DFT results

Calculations on the band of the O-H stretch of weakly hydrogen-bonded OH bonded to Si (the lower in wavenumber of 2 such; one mode per cell) at the reacting site before the step O-HfBr3* + H → O-HfBr2* + HBr (earlier: HfBr4 binds at O-H and loses Br as HBr) on OH-terminated α-cristobalite SiO2(101) with 4.9 single Si-OH groups per nm² (1.6 nm² cell) with DFT (PBEsol) (remark: not checked against measurements; rough, from few k-points) yield an in-plane infrared intensity Ix + Iy per cell of 840 km/mol.